La$_{5}$Pb$_{3}$P [P6$_{3}$/mcm, no. 193], structure optimized with r2SCAN
functional: r²SCAN + Boltzmann transport with a constant mean free path
remark: not checked against measurements; its Fermi surface is small, so slight doping could change this greatly
[ρ(B) − ρ(0)]/ρ(0) (orbital, B ⊥ J, mean of three axes, Bλ = 100 T nm): 8.1 %
[ρ(B) − ρ(0)]/ρ(0) (orbital, B ⊥ J, mean of three axes, Bλ = 1000 T nm): 260 %
longitudinal Lorentz-force magnetoresistance Δρ/ρ$_{0}$ (three-axis mean, B × mean free path = 100 T nm): 2.4 %
longitudinal Lorentz-force magnetoresistance Δρ/ρ$_{0}$ (three-axis mean, B × mean free path = 1000 T nm): 19 %

AuTe₂Cl [Cmcm, No. 63], r2SCAN cell and atomic positions, with b > c > a
functional: r²SCAN + Boltzmann transport with a constant mean free path
remark: not checked against measurements; without dispersion, so weakly bound layers or chains may lie too far apart; its Fermi surface is small, so slight doping could change this greatly
[ρ(B) − ρ(0)]/ρ(0) (orbital, B ⊥ J, mean of three axes, Bλ = 100 T nm): 3.3 %
[ρ(B) − ρ(0)]/ρ(0) (orbital, B ⊥ J, mean of three axes, Bλ = 1000 T nm): 190 %
longitudinal Lorentz-force magnetoresistance Δρ/ρ$_{0}$ (three-axis mean, B × mean free path = 100 T nm): 2.1 %
longitudinal Lorentz-force magnetoresistance Δρ/ρ$_{0}$ (three-axis mean, B × mean free path = 1000 T nm): 58 %

D022 Al3Ta [I4/mmm], r2SCAN structure
functional: HSE06 + Boltzmann transport with a constant mean free path
remark: not checked against measurements
[ρ(B) − ρ(0)]/ρ(0) (orbital, B ⊥ J, mean of three axes, Bλ = 100 T nm): 2.0 %
[ρ(B) − ρ(0)]/ρ(0) (orbital, B ⊥ J, mean of three axes, Bλ = 1000 T nm): 70 %
longitudinal Lorentz-force magnetoresistance Δρ/ρ$_{0}$ (three-axis mean, B × mean free path = 100 T nm): 0.45 %
longitudinal Lorentz-force magnetoresistance Δρ/ρ$_{0}$ (three-axis mean, B × mean free path = 1000 T nm): 5.9 %

β-brass (CuZn), structure optimized with r2SCAN
functional: HSE06 + Boltzmann transport with a constant mean free path
remark: not checked against measurements
[ρ(B) − ρ(0)]/ρ(0) (orbital, B ⊥ J, mean of three axes, Bλ = 100 T nm): 0.80 %
[ρ(B) − ρ(0)]/ρ(0) (orbital, B ⊥ J, mean of three axes, Bλ = 1000 T nm): 14 %
longitudinal Lorentz-force magnetoresistance Δρ/ρ$_{0}$ (three-axis mean, B × mean free path = 100 T nm): 0.12 %
longitudinal Lorentz-force magnetoresistance Δρ/ρ$_{0}$ (three-axis mean, B × mean free path = 1000 T nm): 5.6 %

Pd$_{2}$As [Cmc2$_{1}$, no. 36], r²SCAN meta-GGA geometry, axes labelled b, c, a from longest to shortest
functional: r²SCAN with spin–orbit coupling + Boltzmann transport with a constant mean free path
remark: not checked against measurements
[ρ(B) − ρ(0)]/ρ(0) (orbital, B ⊥ J, mean of three axes, Bλ = 100 T nm): 2.5 %
[ρ(B) − ρ(0)]/ρ(0) (orbital, B ⊥ J, mean of three axes, Bλ = 1000 T nm): 79 %
longitudinal Lorentz-force magnetoresistance Δρ/ρ$_{0}$ (three-axis mean, B × mean free path = 100 T nm): 1.1 %
longitudinal Lorentz-force magnetoresistance Δρ/ρ$_{0}$ (three-axis mean, B × mean free path = 1000 T nm): 21 %

L21 ScAu$_{2}$In, structure optimized with r2SCAN
functional: r²SCAN + Boltzmann transport with a constant mean free path
remark: not checked against measurements
[ρ(B) − ρ(0)]/ρ(0) (orbital, B ⊥ J, mean of three axes, Bλ = 100 T nm): 1.4 %
[ρ(B) − ρ(0)]/ρ(0) (orbital, B ⊥ J, mean of three axes, Bλ = 1000 T nm): 43 %
longitudinal Lorentz-force magnetoresistance Δρ/ρ$_{0}$ (three-axis mean, B × mean free path = 100 T nm): 1.0 %
longitudinal Lorentz-force magnetoresistance Δρ/ρ$_{0}$ (three-axis mean, B × mean free path = 1000 T nm): 14 %

Mo$_{5}$Ge$_{3}$C [P6$_{3}$/mcm, no. 193], structure optimized with r2SCAN
functional: r²SCAN + Boltzmann transport with a constant mean free path
remark: not checked against measurements
[ρ(B) − ρ(0)]/ρ(0) (orbital, B ⊥ J, mean of three axes, Bλ = 100 T nm): 2.2 %
[ρ(B) − ρ(0)]/ρ(0) (orbital, B ⊥ J, mean of three axes, Bλ = 1000 T nm): 59 %
longitudinal Lorentz-force magnetoresistance Δρ/ρ$_{0}$ (three-axis mean, B × mean free path = 100 T nm): 1.0 %
longitudinal Lorentz-force magnetoresistance Δρ/ρ$_{0}$ (three-axis mean, B × mean free path = 1000 T nm): 18 %

BaGa$_{2}$H$_{2}$ [P$\bar{3}$m1, no. 164], structure optimized with r2SCAN
functional: r²SCAN with spin–orbit coupling + Boltzmann transport with a constant mean free path
remark: not checked against measurements; its Fermi surface is small, so slight doping could change this greatly
[ρ(B) − ρ(0)]/ρ(0) (orbital, B ⊥ J, mean of three axes, Bλ = 100 T nm): 3.3 %
[ρ(B) − ρ(0)]/ρ(0) (orbital, B ⊥ J, mean of three axes, Bλ = 1000 T nm): 170 %
longitudinal Lorentz-force magnetoresistance Δρ/ρ$_{0}$ (three-axis mean, B × mean free path = 100 T nm): 0.78 %
longitudinal Lorentz-force magnetoresistance Δρ/ρ$_{0}$ (three-axis mean, B × mean free path = 1000 T nm): 21 %

Cs5Cd2Tl11 [Amm2], r2SCAN structure, axes a < c < b
functional: r²SCAN with spin–orbit coupling + Boltzmann transport with a constant mean free path
remark: not checked against measurements
[ρ(B) − ρ(0)]/ρ(0) (orbital, B ⊥ J, mean of three axes, Bλ = 100 T nm): 5.5 %
[ρ(B) − ρ(0)]/ρ(0) (orbital, B ⊥ J, mean of three axes, Bλ = 1000 T nm): 100 %
longitudinal Lorentz-force magnetoresistance Δρ/ρ$_{0}$ (three-axis mean, B × mean free path = 100 T nm): 2.4 %
longitudinal Lorentz-force magnetoresistance Δρ/ρ$_{0}$ (three-axis mean, B × mean free path = 1000 T nm): 28 %

B2 YAl, structure optimized with r2SCAN
functional: PBEsol + Boltzmann transport with a constant mean free path
remark: not checked against measurements
[ρ(B) − ρ(0)]/ρ(0) (orbital, B ⊥ J, mean of three axes, Bλ = 100 T nm): 0.66 %
[ρ(B) − ρ(0)]/ρ(0) (orbital, B ⊥ J, mean of three axes, Bλ = 1000 T nm): 40 %
longitudinal Lorentz-force magnetoresistance Δρ/ρ$_{0}$ (three-axis mean, B × mean free path = 100 T nm): 0.080 %
longitudinal Lorentz-force magnetoresistance Δρ/ρ$_{0}$ (three-axis mean, B × mean free path = 1000 T nm): 1.5 %

rock-salt lutetium monosulfide, structure optimized with r2SCAN
functional: PBEsol + Boltzmann transport with a constant mean free path
remark: not checked against measurements
[ρ(B) − ρ(0)]/ρ(0) (orbital, B ⊥ J, mean of three axes, Bλ = 100 T nm): 0.59 %
[ρ(B) − ρ(0)]/ρ(0) (orbital, B ⊥ J, mean of three axes, Bλ = 1000 T nm): 11 %
longitudinal Lorentz-force magnetoresistance Δρ/ρ$_{0}$ (three-axis mean, B × mean free path = 100 T nm): 0.26 %
longitudinal Lorentz-force magnetoresistance Δρ/ρ$_{0}$ (three-axis mean, B × mean free path = 1000 T nm): 2.4 %

LaPd$_{2}$Ga$_{3}$ [P6/mmm, no. 191], structure optimized with r2SCAN
functional: r²SCAN + Boltzmann transport with a constant mean free path
remark: not checked against measurements
[ρ(B) − ρ(0)]/ρ(0) (orbital, B ⊥ J, mean of three axes, Bλ = 100 T nm): 3.5 %
[ρ(B) − ρ(0)]/ρ(0) (orbital, B ⊥ J, mean of three axes, Bλ = 1000 T nm): 62 %
longitudinal Lorentz-force magnetoresistance Δρ/ρ$_{0}$ (three-axis mean, B × mean free path = 100 T nm): 1.4 %
longitudinal Lorentz-force magnetoresistance Δρ/ρ$_{0}$ (three-axis mean, B × mean free path = 1000 T nm): 19 %

Pd5AlI2 [I4/mmm], r2SCAN structure
functional: HSE06 + Boltzmann transport with a constant mean free path
remark: not checked against measurements; without dispersion, so weakly bound layers or chains may lie too far apart
[ρ(B) − ρ(0)]/ρ(0) (orbital, B ⊥ J, mean of three axes, Bλ = 100 T nm): 0.71 %
[ρ(B) − ρ(0)]/ρ(0) (orbital, B ⊥ J, mean of three axes, Bλ = 1000 T nm): 33 %
longitudinal Lorentz-force magnetoresistance Δρ/ρ$_{0}$ (three-axis mean, B × mean free path = 100 T nm): 0.14 %
longitudinal Lorentz-force magnetoresistance Δρ/ρ$_{0}$ (three-axis mean, B × mean free path = 1000 T nm): 5.9 %

Ti$_{3}$B$_{4}$ [Immm, no. 71], r2SCAN-relaxed structure, a < b < c
functional: PBEsol + Boltzmann transport with a constant mean free path
remark: not checked against measurements
[ρ(B) − ρ(0)]/ρ(0) (orbital, B ⊥ J, mean of three axes, Bλ = 100 T nm): 1.3 %
[ρ(B) − ρ(0)]/ρ(0) (orbital, B ⊥ J, mean of three axes, Bλ = 1000 T nm): 34 %
longitudinal Lorentz-force magnetoresistance Δρ/ρ$_{0}$ (three-axis mean, B × mean free path = 100 T nm): 0.43 %
longitudinal Lorentz-force magnetoresistance Δρ/ρ$_{0}$ (three-axis mean, B × mean free path = 1000 T nm): 11 %

Y$_{2}$MgGe$_{2}$ [P4/mbm, no. 127], structure optimized with r2SCAN
functional: r²SCAN + Boltzmann transport with a constant mean free path
remark: not checked against measurements
[ρ(B) − ρ(0)]/ρ(0) (orbital, B ⊥ J, mean of three axes, Bλ = 100 T nm): 2.3 %
[ρ(B) − ρ(0)]/ρ(0) (orbital, B ⊥ J, mean of three axes, Bλ = 1000 T nm): 64 %
longitudinal Lorentz-force magnetoresistance Δρ/ρ$_{0}$ (three-axis mean, B × mean free path = 100 T nm): 1.0 %
longitudinal Lorentz-force magnetoresistance Δρ/ρ$_{0}$ (three-axis mean, B × mean free path = 1000 T nm): 18 %

cubic Laves phase TiCr$_{2}$, structure optimized with r2SCAN
functional: HSE06 + Boltzmann transport with a constant mean free path
remark: not checked against measurements
[ρ(B) − ρ(0)]/ρ(0) (orbital, B ⊥ J, mean of three axes, Bλ = 100 T nm): 0.46 %
[ρ(B) − ρ(0)]/ρ(0) (orbital, B ⊥ J, mean of three axes, Bλ = 1000 T nm): 21 %
longitudinal Lorentz-force magnetoresistance Δρ/ρ$_{0}$ (three-axis mean, B × mean free path = 100 T nm): 0.087 %
longitudinal Lorentz-force magnetoresistance Δρ/ρ$_{0}$ (three-axis mean, B × mean free path = 1000 T nm): 3.3 %

Lu3Ge4 [Cmcm], r2SCAN structure, axes a < b < c
functional: LAK + Boltzmann transport with a constant mean free path
remark: not checked against measurements
[ρ(B) − ρ(0)]/ρ(0) (orbital, B ⊥ J, mean of three axes, Bλ = 100 T nm): 1.9 %
[ρ(B) − ρ(0)]/ρ(0) (orbital, B ⊥ J, mean of three axes, Bλ = 1000 T nm): 42 %
longitudinal Lorentz-force magnetoresistance Δρ/ρ$_{0}$ (three-axis mean, B × mean free path = 100 T nm): 0.79 %
longitudinal Lorentz-force magnetoresistance Δρ/ρ$_{0}$ (three-axis mean, B × mean free path = 1000 T nm): 12 %

Zr2SnC MAX phase [P63/mmc], r2SCAN structure
functional: HSE06 + Boltzmann transport with a constant mean free path
remark: not checked against measurements
[ρ(B) − ρ(0)]/ρ(0) (orbital, B ⊥ J, mean of three axes, Bλ = 100 T nm): 0.72 %
[ρ(B) − ρ(0)]/ρ(0) (orbital, B ⊥ J, mean of three axes, Bλ = 1000 T nm): 25 %
longitudinal Lorentz-force magnetoresistance Δρ/ρ$_{0}$ (three-axis mean, B × mean free path = 100 T nm): 0.31 %
longitudinal Lorentz-force magnetoresistance Δρ/ρ$_{0}$ (three-axis mean, B × mean free path = 1000 T nm): 7.3 %

B19 Mg$_{0.5}$Cd$_{0.5}$, r²SCAN geometry, b < a < c setting
functional: r²SCAN with spin–orbit coupling + Boltzmann transport with a constant mean free path
remark: not checked against measurements
[ρ(B) − ρ(0)]/ρ(0) (orbital, B ⊥ J, mean of three axes, Bλ = 100 T nm): 3.5 %
[ρ(B) − ρ(0)]/ρ(0) (orbital, B ⊥ J, mean of three axes, Bλ = 1000 T nm): 81 %
longitudinal Lorentz-force magnetoresistance Δρ/ρ$_{0}$ (three-axis mean, B × mean free path = 100 T nm): 1.6 %
longitudinal Lorentz-force magnetoresistance Δρ/ρ$_{0}$ (three-axis mean, B × mean free path = 1000 T nm): 32 %

MgOs3B4 [Cmcm], r2SCAN structure, axes a < c < b
functional: PBEsol + Boltzmann transport with a constant mean free path
remark: not checked against measurements
[ρ(B) − ρ(0)]/ρ(0) (orbital, B ⊥ J, mean of three axes, Bλ = 100 T nm): 0.78 %
[ρ(B) − ρ(0)]/ρ(0) (orbital, B ⊥ J, mean of three axes, Bλ = 1000 T nm): 34 %
longitudinal Lorentz-force magnetoresistance Δρ/ρ$_{0}$ (three-axis mean, B × mean free path = 100 T nm): 0.28 %
longitudinal Lorentz-force magnetoresistance Δρ/ρ$_{0}$ (three-axis mean, B × mean free path = 1000 T nm): 7.7 %

HfNi$_{4}$As$_{2}$ [P4$_{2}$/mnm, no. 136], structure optimized with r2SCAN
functional: PBEsol + Boltzmann transport with a constant mean free path
remark: not checked against measurements
[ρ(B) − ρ(0)]/ρ(0) (orbital, B ⊥ J, mean of three axes, Bλ = 100 T nm): 1.7 %
[ρ(B) − ρ(0)]/ρ(0) (orbital, B ⊥ J, mean of three axes, Bλ = 1000 T nm): 43 %
longitudinal Lorentz-force magnetoresistance Δρ/ρ$_{0}$ (three-axis mean, B × mean free path = 100 T nm): 0.87 %
longitudinal Lorentz-force magnetoresistance Δρ/ρ$_{0}$ (three-axis mean, B × mean free path = 1000 T nm): 16 %

TiNiAs [Pnma, no. 62], r²SCAN geometry, b < a < c setting
functional: HSE06 + Boltzmann transport with a constant mean free path
remark: not checked against measurements
[ρ(B) − ρ(0)]/ρ(0) (orbital, B ⊥ J, mean of three axes, Bλ = 100 T nm): 2.4 %
[ρ(B) − ρ(0)]/ρ(0) (orbital, B ⊥ J, mean of three axes, Bλ = 1000 T nm): 53 %
longitudinal Lorentz-force magnetoresistance Δρ/ρ$_{0}$ (three-axis mean, B × mean free path = 100 T nm): 1.5 %
longitudinal Lorentz-force magnetoresistance Δρ/ρ$_{0}$ (three-axis mean, B × mean free path = 1000 T nm): 33 %

BaIr$_{2}$In$_{9}$ [P6/mmm, no. 191], structure optimized with r2SCAN
functional: PBEsol + Boltzmann transport with a constant mean free path
remark: not checked against measurements
[ρ(B) − ρ(0)]/ρ(0) (orbital, B ⊥ J, mean of three axes, Bλ = 100 T nm): 1.3 %
[ρ(B) − ρ(0)]/ρ(0) (orbital, B ⊥ J, mean of three axes, Bλ = 1000 T nm): 44 %
longitudinal Lorentz-force magnetoresistance Δρ/ρ$_{0}$ (three-axis mean, B × mean free path = 100 T nm): 0.57 %
longitudinal Lorentz-force magnetoresistance Δρ/ρ$_{0}$ (three-axis mean, B × mean free path = 1000 T nm): 19 %

FeB-type HfSi [Pnma], r2SCAN structure, axes b < c < a
functional: LAK + Boltzmann transport with a constant mean free path
remark: not checked against measurements
[ρ(B) − ρ(0)]/ρ(0) (orbital, B ⊥ J, mean of three axes, Bλ = 100 T nm): 4.5 %
[ρ(B) − ρ(0)]/ρ(0) (orbital, B ⊥ J, mean of three axes, Bλ = 1000 T nm): 140 %
longitudinal Lorentz-force magnetoresistance Δρ/ρ$_{0}$ (three-axis mean, B × mean free path = 100 T nm): 2.0 %
longitudinal Lorentz-force magnetoresistance Δρ/ρ$_{0}$ (three-axis mean, B × mean free path = 1000 T nm): 37 %